Computed values

PET-OMAD-S (machine-learned potential) gives Ga₂Ir₂La (space group P4/nmm, tetragonal) a heat of formation of -0.69 eV per atom.